{"compound": "BeAl2C2", "space_group": "R3m", "method": "HSE06 with spin-orbit coupling", "ΔEg (smallest vertical gap minus band gap, HSE06 with SOC) [eV]": 0.84, "SOC-induced band gap narrowing (HSE06) [eV]": 0.00}
{"compound": "VGeSi", "space_group": "P3212", "method": "r2SCAN", "shear modulus μ [GPa]": 138, "Young's modulus [GPa]": 324}
{"compound": "La4GaTe3(100) surface", "space_group": "Pm-3m", "method": "RPBE", "E_ads(N) from RPBE [eV]": -0.72}
{"compound": "Mg3Rh2Cu2CdSb4(011) surface", "space_group": "Pm", "method": "r2SCAN+rVV10", "surface energy [J/m2]": 1.16}
{"compound": "CaAl3", "space_group": "Pm-3m", "method": "r2SCAN", "E_form [eV atom⁻¹]": -0.14}
{"compound": "NiZnAs", "space_group": "P-43m", "method": "r2SCAN", "V/N [Å3/atom]": 14.4}
{"compound": "Ba3AlN3", "space_group": "P2_1/c", "method": "r2SCANh", "magnetic moment per atom [μB per atom]": 0.00}
{"compound": "Pd17Se14", "space_group": "Cmmm", "method": "PBEsol", "magnetic moment per atom [μB per atom]": 0.00}
{"compound": "Na2Ba3Bi2Zn2Zr2O7", "space_group": "I4/mmm", "method": "r2SCAN", "ρ_calc [g/cm³]": 6.33, "formation energy ΔEcp relative to the most competing phases [meV atom⁻¹]": 36, "cohesive energy [eV atom⁻¹]": 4.99}
{"compound": "ZnIn2SiP4", "space_group": "I-42m", "method": "HISS", "calculated HISS band gap [eV]": 2.57, "calculated HISS minimum direct gap minus fundamental gap [eV]": 0.05}
{"compound": "Ba6ZrO8", "space_group": "Fm-3m", "method": "the study of doping limits (r2SCAN, against HSE06's band edges)", "n-type doping limit below the conduction band minimum [eV]": -0.31, "p-type pinning energy relative to the VBM [eV]": 1.04}
{"compound": "Lu8Nb8O31", "space_group": "P1", "method": "r2SCAN", "V/N [Å3/atom]": 12.1}
{"compound": "Li2ThN2", "space_group": "P-3m1", "method": "r2SCAN+D4", "shear modulus μ [GPa]": 66, "Young's modulus [GPa]": 167}
{"compound": "Cu7Al", "space_group": "Fm-3m", "method": "r2SCAN", "shear modulus μ [GPa]": 56, "Young's modulus [GPa]": 150}
{"compound": "Hf3TeO8", "space_group": "P2_1/c", "method": "r2SCAN", "ρ_calc [g/cm³]": 8.84, "formation energy ΔEcp relative to the most competing phases [meV atom⁻¹]": 31, "cohesive energy [eV atom⁻¹]": 6.77}
{"compound": "Sn2Ir3O10", "space_group": "Cmmm", "method": "r2SCAN", "E_form [eV atom⁻¹]": -1.28}
{"compound": "YMoN3", "space_group": "C2/c", "method": "HSE06", "calculated min. direct gap [eV]": 3.20}
{"compound": "Pd2HfGa", "space_group": "P6_3/mmc", "method": "PBEsol", "magnetic moment per atom [μB per atom]": 0.00}
{"compound": "Sc9Sn2N8", "space_group": "R-3m", "system": "no spin", "method": "r2SCAN+rVV10", "E_form [eV atom⁻¹]": -1.92}
{"compound": "α-IrSn4", "method": "r2SCAN", "ρ_calc [g/cm³]": 9.49, "formation energy ΔEcp relative to the most competing phases [meV atom⁻¹]": 13, "cohesive energy [eV atom⁻¹]": 4.20, "total DOS at the Fermi energy [per eV per atom]": 0.25}
{"compound": "Sc2SeS2", "space_group": "Immm", "method": "r2SCAN", "bulk modulus B [GPa]": 61}
{"compound": "ordered Cd0.5Zn0.5S", "space_group": "P-4m2", "method": "HSE06", "magnetic moment per atom [μB per atom]": 0.00}
{"compound": "CaMnSi2O6", "space_group": "C2/c", "method": "r2SCAN+U", "shear modulus μ [GPa]": 58, "Young's modulus [GPa]": 147}
{"compound": "CuTiS2", "space_group": "R3m", "method": "HSE06", "calculated min. direct gap [eV]": 0.79}